{"formula": "CaAu2Al2", "sg": "P4/nmm, tetragonal", "xc": "r2SCAN meta-GGA", "reflectivity (450 nm) [%]": 66, "reflectivity (550 nm) [%]": 66, "reflectivity (633 nm) [%]": 70, "reflectivity (650 nm) [%]": 71}
{"formula": "C16H12O2S2", "sg": "P21/c, monoclinic", "xc": "HSE06 hybrid DFT", "calculated band gap [eV]": 3.41}
{"formula": "MgMnPt6", "sg": "P4/mmm, tetragonal", "xc": "r2SCAN meta-GGA", "magnetic moment on the manganese atom [Bohr magnetons]": 4.06}
{"formula": "RbLi6NbO6", "sg": "R-3m, rhombohedral", "xc": "r2SCAN + SOC", "valence-band spin splitting Δ_v [meV]": 0.00, "valence-band spin-splitting strength α_v [eV Å]": 0.00, "conduction-electron spin splitting [meV]": 0.00, "SOC-induced spin-splitting parameter α (conduction band) [eV Å]": 0.00}